Calculated properties

According to r2SCAN+rVV10, Mn substituting for Mg in MgCu2Zn4 [I4/mmm, No. 139] (1 in 4) has a substitution energy of 0.06 eV.
According to r2SCAN meta-GGA, Te substituting for Cu in stannite Cu2CdSnS4 [I-42m] (1 in 8) (remark: doubtful) has a substitution energy of 2.70 eV.
According to PET-OMat-S (machine-learned potential), Cd substituting for Ag (site 2 of 2) in MgAg2AsS4 [I-4, No. 82] (1 in 8) has a substitution energy of -0.98 eV.
According to r2SCAN meta-GGA, Nb substituting for Si in orthorhombic beryllium silicon nitride [Pna21, No. 33] (1 in 8) has a substitution energy of 3.50 eV.
According to DFT (PBEsol), Fe substituting for Ni (next to 6 Co, 4 Cr and 2 Ni) in Cr2Co3Ni3 [Pmmm] (1 in 12) (remark: doubtful) has a substitution energy of -0.13 eV.
According to SevenNet-0 (machine-learned potential), Pd substituting for Ni (site 1 of 4) in MgSc3Ni8 [Cm] (1 in 24) has a substitution energy of -0.42 eV.
At the r2SCAN meta-GGA level, S substituting for F in Rb2OsF2Br4 [C2/m, No. 12] (1 in 8) shows a substitution energy of 3.19 eV.
According to DFT (PBEsol), Si substituting for Ga (9-fold site) in Nb5Ga4 [P63/mcm, No. 193] (1 in 16) has a substitution energy of -0.75 eV.